DFT results

[r²SCAN] TlSbO4 [P2/c]: shear modulus = 52 GPa, Young's modulus (Y) = 139 GPa
[r²SCAN] rubidium scandium indium selenide (Rb2ScInSe4) [R-3m, no. 166]: volume per atom = 28.2 Å3/atom
[PBEsol] scandium hafnium tantalum silicide (Sc2Hf2TaSi3) [Cmcm, no. 63], (111) surface plane: vacuum work function = 3.30 eV
[DD-r2SCANH with spin-orbit coupling] Sr3CuAsTe2 [P6_3/mmc, no. 194]: calculated bandgap energy = 1.56 eV
[rev-vdW-DF2] Tl2SrO2 [P63/mmc]: volume per atom = 20.9 Å3/atom
[HSE06] strontium lead oxide (Sr3PbO4) [Fmm2, no. 42]: calculated minimum direct band gap = 3.51 eV, density = 6.36 g cm⁻³
[HSE06] Cu2Zn3SiS6 [C2, no. 5]: magnetization M = 0.00 μ_B/atom
[G0W0@r2SCAN (with r2SCAN's spin-orbit coupling added)] Zn2AlSbSe2 [Imm2, no. 44]: minimum vertical band gap from one-shot GW with spin-orbit coupling = 1.89 eV, calculated minimum direct gap minus fundamental gap from G0W0 with spin-orbit coupling = 0.00 eV
[r²SCAN] zinc scandium nitride (Zn6Sc5N9) [P-3m1, no. 164]: volume per atom = 11.4 Å3/atom
[HSE06] barium tin sulfide (Ba2SnS4) [P2_1/c, no. 14]: calculated minimum direct band gap = 3.02 eV
[r²SCAN] intermetallic Sr5CuIn2 [Ima2, no. 46], (211) surface plane: r2SCAN molecular adsorption energy of NH3 = -0.77 eV
[r²SCAN] intermetallic ScAl [P4, no. 75], neutral point defect V_Sc: vacancy-induced change in total magnetic moment = 0.21 μB
[r²SCAN] iron titanium nitride (FeTiN2) [P4/nmm, no. 129]: calculated bandgap energy = 0.00 eV
[RPBE] intermetallic Er2Pt9Ga3 [Cmcm, no. 63], (110) surface plane: DFT-RPBE adsorption energy Ead of molecularly adsorbed CO2 = -0.30 eV
[r2SCAN+rVV10] Sr4CuSbTe3 [P6_3/mmc, no. 194]: ΔHf = -1.62 eV per atom
[HSE06] beryllium tungsten nitride (Be3WN4) [I-42m, no. 121]: magnetization M = 0.00 μ_B/atom